First-principles data

monoclinic GaAlBN3 (space group #9)
functional: DD-PBE0
theoretical largest energy gap near the Fermi level: 5.693 eV
theoretical ε(lowest unoccupied) − ε(highest occupied): 5.693 eV